Computed values

We ran r2SCAN on KNa4GaO4 (space group Pbca) and found that its effective mass of holes in the b direction is 47 mₑ.
When Hg2PCl2 (space group C2/m) is calculated with r²SCAN+rVV10, the effective mass mn* for electrons 13° away from the c axis is 0.31 mₑ, the electron effective mass along the b axis is 0.36 mₑ and the electron mass in a direction 13° away from the perpendicular to the b–c plane is 0.39 mₑ.